Calculations on WRuGe2 [Fm-3m] with DFT (r2SCAN) yield an electronic DOS in a window of about ±0.2 eV centered on the Fermi energy of 1.087 states/eV per atom, an average band velocity magnitude at EF of 3.631 10⁵ m/s, a shear modulus (VRH average) of 33.62 GPa, a Young's modulus E in the Hill approximation of 95.97 GPa, a second-order elastic constant C11 of 323.2 GPa and a second-order elastic constant C12 of 169.3 GPa. Calculations on HfTi2CN2 [P3m1] with DFT (PBE) yield an electronic DOS in a window of about ±0.2 eV centered on the Fermi energy of 0.367 states/eV per atom.